Simulation summary

When Rb2KSn2Cl7 (space group C2/m, No. 12) is calculated with r2SCAN+rVV10, the minimum Sn–Cl interatomic distance is 2.56 angstrom, the minimum Rb–Cl interatomic distance is 3.20 angstrom and the minimum K–Cl interatomic distance is 3.33 angstrom. When Ba2UBe2As4 (space group C2/m) is calculated with r²SCAN, the minimum Be–As interatomic distance is 2.32 angstrom, the minimum U–As interatomic distance is 2.86 angstrom and the minimum Ba–As interatomic distance is 3.28 angstrom. When Ba2Sr4Bi3F2 (space group I4/mmm, No. 139) is calculated with r2SCAN+rVV10, the minimum Sr–F interatomic distance is 2.58 angstrom, the minimum Ba–F interatomic distance is 3.03 angstrom and the minimum Sr–Bi interatomic distance is 3.40 angstrom. When KAgCeCl6 (space group P-31c, No. 163) is calculated with r2SCAN+rVV10, the minimum Ce–Cl interatomic distance is 2.64 angstrom, the minimum Ag–Cl interatomic distance is 2.72 angstrom and the minimum K–Cl interatomic distance is 3.07 angstrom. When K2AuH3 (space group C2/c) is calculated with r²SCAN, the minimum Au–H interatomic distance is 1.67 angstrom and the minimum K–H interatomic distance is 2.67 angstrom. When LaIrZn11 (space group C2/m) is calculated with r²SCAN, the minimum Ir–Zn interatomic distance is 2.54 angstrom, the nearest-neighbour Zn–Zn distance is 2.54 angstrom and the minimum La–Zn interatomic distance is 3.20 angstrom. We ran r2SCAN+U on LaU2O6 (space group P21, No. 4) and found that its minimum U–O interatomic distance is 2.13 angstrom and its minimum La–O interatomic distance is 2.44 angstrom. When Sc3PdSi2 (space group Pnma, No. 62) is calculated with r²SCAN, the minimum Pd–Si interatomic distance is 2.48 angstrom, the minimum Sc–Pd interatomic distance is 2.71 angstrom and the minimum Sc–Si interatomic distance is 2.74 angstrom. When TlMgPuBr6 (space group P-31c, No. 163) is calculated with r2SCAN+rVV10, the minimum Mg–Br interatomic distance is 2.68 angstrom, the minimum Pu–Br interatomic distance is 2.88 angstrom and the minimum Tl–Br interatomic distance is 3.26 angstrom. We ran r²SCAN on Ti5Pd4In (space group Pmmm) and found that its nearest-neighbour Ti–Ti distance is 2.76 angstrom, its minimum Ti–Pd interatomic distance is 2.77 angstrom and its nearest-neighbour In–In distance is 2.88 angstrom. When ScNbFeRu (space group P4mm, No. 99) is calculated with r²SCAN, the minimum Nb–Fe interatomic distance is 2.62 angstrom, the minimum Nb–Ru interatomic distance is 2.71 angstrom and the minimum Sc–Ru interatomic distance is 2.78 angstrom. We ran r2SCAN+rVV10 on ordered Rb1.5Li0.5PaTe3 (space group C2/m, No. 12) and found that its minimum Pa–Te interatomic distance is 3.10 angstrom, its minimum Li–Te interatomic distance is 3.16 angstrom and its minimum Rb–Te interatomic distance is 3.60 angstrom. We ran r2SCAN+U on BeCr2PaO6 (space group P1, No. 1) and found that its minimum Be–O interatomic distance is 1.60 angstrom, its minimum Cr–O interatomic distance is 1.90 angstrom and its minimum Pa–O interatomic distance is 2.03 angstrom. When Ti3Fe8Sn (space group R3m, No. 160) is calculated with r²SCAN, the nearest-neighbour Fe–Fe distance is 2.41 angstrom, the minimum Ti–Fe interatomic distance is 2.81 angstrom and the minimum Fe–Sn interatomic distance is 2.85 angstrom. When InZr4S8 (space group R-3m) is calculated with r2SCAN+rVV10, the minimum Zr–S interatomic distance is 2.56 angstrom and the minimum In–S interatomic distance is 2.92 angstrom. When MgMnO(PO4) (space group Cc, No. 9) is calculated with r2SCAN+U, the minimum P–O interatomic distance is 1.53 angstrom, the minimum Mn–O interatomic distance is 1.85 angstrom and the minimum Mg–O interatomic distance is 1.96 angstrom. We ran r2SCAN+rVV10 on Tl3DyTm2Se6 (space group C2/m, No. 12) and found that its minimum Tm–Se interatomic distance is 2.82 angstrom, its minimum Dy–Se interatomic distance is 2.85 angstrom and its minimum Tl–Se interatomic distance is 3.27 angstrom. When FeNi3 (space group Imm2, No. 44) is calculated with r²SCAN, the minimum Fe–Ni interatomic distance is 2.48 angstrom and the nearest-neighbour Ni–Ni distance is 2.48 angstrom. When La2FeIr2 (space group Immm, No. 71) is calculated with r²SCAN, the minimum Fe–Ir interatomic distance is 2.54 angstrom and the minimum La–Ir interatomic distance is 3.07 angstrom. When WNi6Ir (space group Fmmm) is calculated with r²SCAN, the nearest-neighbour Ni–Ni distance is 2.46 angstrom, the minimum W–Ni interatomic distance is 2.50 angstrom and the minimum Ni–Ir interatomic distance is 2.53 angstrom. When Na3CeNp2Te6 (space group C2/m, No. 12) is calculated with r2SCAN+rVV10, the minimum Np–Te interatomic distance is 3.16 angstrom, the minimum Ce–Te interatomic distance is 3.18 angstrom and the minimum Na–Te interatomic distance is 3.23 angstrom. When SrFe5P3 (space group Cmcm, No. 63) is calculated with r²SCAN, the minimum Fe–P interatomic distance is 2.27 angstrom, the nearest-neighbour Fe–Fe distance is 2.39 angstrom and the minimum Sr–P interatomic distance is 3.06 angstrom. We ran r2SCAN+U on CuNi2Fe3(PO4)6 (space group R3, No. 146) and found that its minimum P–O interatomic distance is 1.51 angstrom, its minimum Fe–O interatomic distance is 1.90 angstrom, its minimum Cu–O interatomic distance is 1.93 angstrom and its minimum Ni–O interatomic distance is 2.10 angstrom. When Sc5Si2S2 (space group Cmce, No. 64) is calculated with r²SCAN, the nearest-neighbour Si–Si distance is 2.49 angstrom and the minimum Sc–S interatomic distance is 2.68 angstrom. We ran r²SCAN on Rb2KOsO4 (space group I4/mmm, No. 139) and found that its minimum Os–O interatomic distance is 1.84 angstrom, its minimum K–O interatomic distance is 2.69 angstrom and its minimum Rb–O interatomic distance is 2.98 angstrom. We ran r²SCAN on TaCoIr (space group C2/m, No. 12) and found that its minimum Co–Ir interatomic distance is 2.58 angstrom, its minimum Ta–Ir interatomic distance is 2.62 angstrom and its nearest-neighbour Co–Co distance is 2.64 angstrom. We ran r²SCAN on BaRh2Si (space group Pmmn, No. 59) and found that its minimum Rh–Si interatomic distance is 2.43 angstrom and its minimum Ba–Rh interatomic distance is 3.11 angstrom. We ran r2SCAN+rVV10 on K2BaCeSe4 (space group P2/m, No. 10) and found that its minimum Ce–Se interatomic distance is 2.83 angstrom, its minimum Ba–Se interatomic distance is 3.20 angstrom and its minimum K–Se interatomic distance is 3.23 angstrom. We ran r²SCAN on Sc4PtSnO (space group Cmcm, No. 63) and found that its minimum Sc–O interatomic distance is 2.15 angstrom, its minimum Sc–Pt interatomic distance is 2.63 angstrom and its minimum Sc–Sn interatomic distance is 2.86 angstrom. When TlLaIn2Cl6 (space group R3, No. 146) is calculated with r2SCAN+rVV10, the minimum La–Cl interatomic distance is 2.79 angstrom, the minimum In–Cl interatomic distance is 2.93 angstrom and the minimum Tl–Cl interatomic distance is 3.10 angstrom. We ran r²SCAN on Mg2Pd4InSb (space group R-3m, No. 166) and found that its minimum Mg–Pd interatomic distance is 2.76 angstrom, its minimum Pd–Sb interatomic distance is 2.79 angstrom and its minimum Pd–In interatomic distance is 2.80 angstrom. We ran r²SCAN on Zr8Co3Cu (space group C222) and found that its minimum Zr–Co interatomic distance is 2.67 angstrom, its minimum Co–Cu interatomic distance is 2.73 angstrom and its minimum Zr–Cu interatomic distance is 2.75 angstrom.